Within AM05, Hg4TeO7 (space group F-43m) is found to have a volume of 17.5 Å³/atom.